DFT results

hybrid DFT (HSE06) predicts that an Al atom (bonded to 5 O at 1.81 to 1.98 Å and 1 F at 2.10 Å; bonded to the added F; 1.8 Å into the amorphous Al2O3 from the interface at the Ga face (0001) of Al0.25Ga0.75N) at an O vacancy with added F (charge +1; 0.8 Å into the amorphous Al2O3 from the interface at the Ga face (0001) of Al0.25Ga0.75N) in a stack of Al2O3/Al0.25Ga0.75N(0001) (remark: one small model of the interface; the glass has partly ordered) has a ground-state IAO charge of Al of 1.32 e. hybrid DFT (HSE06) predicts that an Al atom (bonded to 4 O at 1.70 to 1.84 Å; 2.6 Å from the defect's centre; 4.4 Å into the amorphous Al2O3 from the interface) at an O vacancy (charge +2; 5.1 Å into the amorphous Al2O3 from the interface) in a stack of amorphous HfO2/amorphous Al2O3 heterostructure (remark: one small model of the interface; includes a wider rearrangement of the stack) has a ground-state IAO charge of Al of 1.38 e.